Simulation summary

Task: estimate the HISS result for monoclinic TiTa2Se4 (C2/m, No. 12).
Answer: net spin moment 0.21 Bohr magnetons per atom